Formula  Space group  Case  Method  Remark  Result  experiment
ordered Ta0.25Nb0.75Ru  I4/mmm, #139  -  MACE-MPA-0 (machine-learned potential)  -  Debye temperature from elastic constants 309.0 K  -
Cs2PbPdCl6 (cesium lead palladium chloride)  Fm-3m, #225  neutral O in an interstitial position, 40-atom supercell, referenced to the pure elements  r²SCAN  -  defect formation enthalpy ΔH_f 1.11 eV  -
Co2CrS4  P-42m  -  LDA+SOC  -  density of electronic states g(E) within roughly 0.4 eV on either side of the Fermi level 0.867 states/eV per atom; largest on-site spin moment 0.430 μ_B; largest magnitude of the atomic orbital moment μ_L 0.014 μ_B  -
Fe2Pd5  C2/c  (001) surface, 7.0 Å film  r²SCAN  -  magnetic moment 1.20 Bohr magnetons per atom  -
Sr-Au-Zn-Al compound Sr2Au4ZnAl3  P-4m2, #115  Ag at the Au position (site 2 of 3), doped with 25% silver  r²SCAN  -  density of electronic states g(E) within roughly 0.4 eV on either side of the Fermi level 0.476 states/eV per atom  -
GaHf4GeC2  P-6m2, #187  -  HSE  -  density of electronic states g(E) within roughly 0.2 eV on either side of the Fermi level 0.273 states/eV per atom  -
(11-20) CaSrNF surface  R3m, #160  10.8-Å-thick slab  r²SCAN+SOC  -  surface energy γ 1.10 J/m²  -
Ti-Ni compound Ti3Ni4  R-3, #148  Rh at the Ni position (14-fold site), 1 out of 16  SevenNet-0 (machine-learned potential)  -  substitution energy -0.70 eV  -
Y2BiTe (yttrium bismuth telluride)  R-3m, #166  (11-20) slab, 6.6-Å-thick slab  r²SCAN  -  surface energy γ 0.90 J/m²  -
Ca-Zn-Cu-Al compound Ca4Zn3Cu3Al2  Pm, #6  -  PET-MAD-S 1.6 (machine-learned potential)  -  V/N 18.9 Å^3/atom  -
Mg2ZnHgSe4 (magnesium zinc mercury selenide)  Cm, #8  -  MS1  doubtful: the cell isn't fully relaxed  directionally averaged hole effective mass (harmonic mean) 0.387 m₀; mixing energy relative to MgHgSe2 and MgZnSe2 in the Cm structure 5.520 meV per atom  -
ZrNbNiSi2 (zirconium niobium nickel silicide)  C2/m, #12  -  r²SCAN  -  density of electronic states g(E) within roughly 0.2 eV on either side of the Fermi level 0.462 states/eV per atom  -
Al2Ga3InAsSb5  P1, #1  -  HSE  -  average bond length from In to its 4 closest atoms 2.790 angstrom  -
BaPdTe  I41md  -  GGA-PBEsol  -  Voigt–Reuss–Hill shear modulus 24.94 GPa; E_Hill 65.75 GPa; elastic tensor component C11 93.52 GPa; elastic tensor component C12 33.11 GPa; elastic tensor component C13 44.51 GPa  -
γ-indium monoselenide  -  -  HSE06+D3  -  length of lattice vector a 4.028 angstrom; c-axis length 25.70 angstrom; D_calc 5.346 g/cm^3; mean nearest-neighbour distance 2.640 angstrom; average layer spacing d_avg 8.567 angstrom  a = 4 Å (rhombohedral, X-ray diffraction), density 5.59 g/cm³ (rhombohedral)
Mg2Ni3P (magnesium nickel phosphide)  P63/mmc, #194  (10-10) slab, 12.7-Å-thick slab  BEEF-vdW  doubtful: it includes the strain energy of another functional's geometry  surface energy γ 1.50 J/m²  -
Ti-Ni-Cu-Al compound TiNiCuAl  Imm2, #44  -  r²SCAN+rVV10  -  V/N 12.8 Å^3/atom  -
Ti2VMoC4  R3m  (11-20) surface, 4.5 Å film  r²SCAN  -  density of electronic states g(E) within roughly 0.2 eV on either side of the Fermi level 0.447 states/eV per atom  -
CdP2  Pna21  In substituting for Cd, 1 in 8  r²SCAN  -  length of lattice vector a 9.892 angstrom; b-axis lattice constant 5.456 angstrom; c-axis length 5.243 angstrom; mean dopant–neighbour distance over the 4 closest atoms 2.612 angstrom; per-atom volume change ΔV/V_0 0.797 %  -
CdK2GeO4  I-4, #82  Pb at the Ge position, 1 out of 4  HSE  -  calculated widest band gap in the vicinity of the Fermi level 3.238 eV; calculated highest occupied to lowest unoccupied eigenvalue gap 3.238 eV  -
Y4BiAs2Se  P2/m  -  HSE  -  density of electronic states g(E) within roughly 0.4 eV on either side of the Fermi level 0.236 states/eV per atom  -
SrNi2V2O8 (strontium nickel vanadium oxide)  R-3, #148  S at the O position (4-fold site), 1 out of 32  WC  -  calculated widest band gap in the vicinity of the Fermi level 1.134 eV; calculated highest occupied to lowest unoccupied eigenvalue gap 1.134 eV  -
IrSnSe4 (iridium tin selenide)  C2/m, #12  nanosheet, 2 ML  rVV10  -  density of electronic states g(E) within roughly 0.2 eV on either side of the Fermi level 0.679 states/eV per atom  -
LiMgN  F-43m  Pb substituting for Li, 1 in 16  rVV10  doubtful: the moment doesn't fit the electron count, so bands are partly filled on this k-mesh  total magnetic moment per cell 0.776 μ_B; largest on-site spin moment 0.116 μ_B  -
(11-20) SnGe4SSe4 surface  R3m, #160  3.9-Å-thick slab  HISS  -  calculated E_gap 1.75 eV  -
Ta2AsP  Cm  -  GGA-PBEsol  -  V/N 16.3 Å^3/atom  -
Zr5Pb3Te (zirconium lead telluride)  P63/mcm, #193  neutral Zr-site vacancy (7-fold site), cell size N_atoms = 36  r²SCAN  -  mean outward displacement of first-shell atoms from the defect site -0.073 angstrom; maximum host-atom displacement 0.181 angstrom  -
Rb4IrO4 (rubidium iridium oxide)  I4/m, #87  (100) slab, 8.2-Å-thick slab  HSE  not the ground state  VBM depth below vacuum 2.22 eV  -
NbFeB4 (niobium iron boride)  P6/mmm, #191  neutral O in an interstitial position, 24-atom supercell, referenced to the pure elements  r²SCAN  -  defect formation enthalpy ΔH_f 4.01 eV  -
Ru4FeGa5  P4/mmm  (101) surface, 11.7 Å film  DFT-LDA  -  magnetic moment 0.14 Bohr magnetons per atom  -
ZnCu2SiSe2Te2  Fmm2, #42  neutral Zn-site vacancy, 32-atom supercell, referenced to the pure elements  HSE  doubtful: it includes the strain energy of another functional's geometry  defect formation enthalpy ΔH_f 1.92 eV  -
YAgSe2 (yttrium silver selenide)  P-421m, #113  (001) slab, 12.8-Å-thick slab  HSE  -  electron affinity 3.36 eV  -